HSE06 hybrid DFT gives Al/V co-substituted Pca2₁ ZrO2 (Al on 3.12% of cation sites, V on 3.12% of cation sites) (stress-free, one quasi-random Zr30AlVO64 cell) (remark: not checked against measurements) a one third of the trace of the optical dielectric tensor of 4.69.
r2SCAN+rVV10 gives tetragonal P42/nmc Hf0.5Zr0.5O2 with Sn substituting 6.25% of the cations (clamped to the polar phase's (111) plane at +2% biaxial strain, in its own lowest orientation, one quasi-random Hf15Zr15Sn2O64 cell) (remark: not checked against measurements; the tetragonal cell is distorted, and is tetragonal only on average) a one third of the trace of the optical dielectric tensor of 4.83.
DFT-LDA predicts that polar o-HfO2 co-doped with cation-site La (3.12%) and anion-site H (1.56%) (stress-free, one quasi-random Hf31LaO63H cell) (remark: not checked against measurements) has a one third of the trace of the optical dielectric tensor of 5.17.
HSE06 hybrid DFT predicts that m-phase HfO2 (P21/c) containing strontium at 6.25% and niobium at 12.5% of all cations (stress-free, one quasi-random Hf26Nb4Sr2O64 cell) (remark: not checked against measurements) has a one third of the trace of the optical dielectric tensor of 4.39.
DFT-LDA predicts that O-deficient, Sc-doped monoclinic Hf0.25Zr0.75O2 (P21/c), 12.5% of cation sites holding Sc and 3.12% of O sites empty for charge neutrality (stress-free, one quasi-random Zr21Hf7Sc4O62 cell) (remark: not checked against measurements) has a one third of the trace of the optical dielectric tensor of 5.10.
HSE06 hybrid DFT predicts that m-phase ZrO2 (P21/c) containing zinc at 6.25% and molybdenum at 6.25% of all cations (stress-free, one quasi-random Zr28Zn2Mo2O64 cell) (remark: not checked against measurements) has a one third of the trace of the optical dielectric tensor of 4.65.
r2SCAN+rVV10 predicts that tetragonal P42/nmc HfO2 co-doped with V on 12.5% of cation sites and N on 6.25% of anion sites (stress-free, one quasi-random Hf28V4O60N4 cell) (remark: not checked against measurements; the tetragonal cell is distorted, and is tetragonal only on average) has a one third of the trace of the optical dielectric tensor of 5.17.
DFT-LDA gives tetragonal (P42/nmc) ZrO2 with C on 1.56% of the anion sites and compensating vacancies on 1.56% of the O sites (stress-free, Zr32CO62 cell) (remark: not checked against measurements) a one third of the trace of the optical dielectric tensor of 5.76.